Simulation summary

Q: What does DFT-r2SCAN give for Co2 Cu1 Y6 (space group No. 71)?
A: The D(EF) is 0.85 per eV per atom.

Q: What does DFT-r2SCAN give for Rh4 Zr3 (space group No. 148)?
A: The D(EF) is 0.61 per eV per atom.

Task: estimate the DFT-r2SCAN result for RuCu3Zn4 (space group P4/mmm).
Answer: D(EF) 0.36 per eV per atom

Task: estimate the DFT-r2SCAN result for Sc3NbSn2C2 (space group P3m1).
Answer: D(EF) 0.59 per eV per atom

Q: What does DFT-r2SCAN give for Ca2 N1 (space group No. 227)?
A: The D(EF) is 0.060 per eV per atom.

Task: estimate the DFT-r2SCAN result for Ni12AlSb3 (space group P4/mmm).
Answer: D(EF) 0.54 per eV per atom

Task: estimate the DFT-r2SCAN result for Ta1 Zr8 (space group No. 139).
Answer: D(EF) 1.44 per eV per atom

Q: What does DFT-r2SCAN give for B3 W1 Y1 (space group No. 11)?
A: The D(EF) is 0.22 per eV per atom.

Q: What does DFT-r2SCAN give for Mn4 Nb3 Ta1 (space group No. 123)?
A: The D(EF) is 0.29 per eV per atom.

Task: estimate the DFT-r2SCAN result for B5 Nd2 (space group No. 15).
Answer: D(EF) 0.25 per eV per atom

Q: What does DFT-r2SCAN give for half-Heusler MgCuSn?
A: The D(EF) is 0.33 per eV per atom.

Q: What does DFT-r2SCAN give for Au3 Mg1 (space group No. 139)?
A: The D(EF) is 0.24 per eV per atom.